DFT results

| Crystal | Space group | Theory | Computed minimum direct energy gap [eV] |
|---|---|---|---|
| AcMgAgBiAs | P3m1 | HSE06 | 0.88 |
| KNaBa2CrRu2TaO12 | Cmme | HSE06 | 0.44 |